Computed values

NiSi2 (space group Fm-3m), off-center O on Si's site
functional: DFT (r2SCAN)
remark: the real crystal may never be dilute in its defects
defect relaxation volume (192-site supercell): -1.4 Å3
distance from the point-defect atom to the closest silicon atom: 1.63 angstrom
displacement of the O defect atom from its site center: 1.17 angstrom
QTAIM charge of the O defect atom: -1.44 e

amorphous SiO2 with 4.1×10¹⁴ OH/cm², reaction C3H9OSi* + H* → C3H10OSi at a full inhibitor layer of hexamethyldisilazane (bound by SiMe3(NHSiMe3) + H* → SiC3H9* + SiC3H11N; 2.8 per nm²), 1.45 nm² supercell
functional: HSE06-D3(BJ)//r2SCAN+rVV10
remark: r2SCAN+rVV10 missed its lab check on layers' densities and losses; one patch of a glass that a learned potential made; the slab has a lower form
heat of reaction at the DFT energy level (ΔE), to adsorbed products: 1.56 eV
reaction energy to the separated products: 2.31 eV
reaction energy for desorption of the gaseous product: 0.74 eV